Experiment gives BFeO3 (R-3c) an ordered moment of 4.7 μB (for Fe, 77 K).
Task: estimate the GGA-PBEsol result for calcite-type BFeO3 in R-3c.
Answer: largest on-site spin moment 3.804 μB